Calculations on In5NAs3Sb in #160 with PBEsol yield a density of states within about 0.2 eV of the Fermi level of 0.101 states/eV per atom, a shear modulus (Hill average) of 21.46 GPa, a Young's modulus (Hill average) of 57.19 GPa, an elastic constant C11 of 83.71 GPa, an elastic constant C12 of 43.29 GPa and an elastic constant C13 of 37.17 GPa.

With PBEsol, we obtain for HfIn2O5 (001) in #63 (10.7 Å thin film) an electron affinity of 4.14 eV.

With HSE06, we obtain for P_N in Ga4NAs2Sb in #82 (substituted fraction x = 1/4) a calculated widest gap near the Fermi level of 0.373 eV and a calculated gap between filled and empty levels of 0.373 eV.

With vdW-DF3-opt1, we obtain for La4PSe3 in #139 an energy of formation of -1.97 eV per atom.

Calculations on Zn2MgTe3 (100) in #119 (10.9 Å thin film) with MS0 yield an electron affinity of 3.36 eV.

With GW (G0W0 from r²SCAN), we obtain for HfCa6Se2S6 in #225 a calculated band gap of 4.10 eV.

Calculations on RuCr3Mn4 in #47 with r2SCAN (remark: doubtful) yield a density of states within about 0.4 eV of the Fermi level of 0.500 states/eV per atom, a spin polarisation near the Fermi level of 33.93 %, a highest zone-centre vibration of the computed cell of 266.4 cm⁻¹ and a largest spin moment on one atom of 3.728 μB.

With TM, we obtain for Ir_Co in Co3SrGe2 in #191 (substituted fraction x = 1/18) a density of states within about 0.4 eV of the Fermi level of 0.814 states/eV per atom.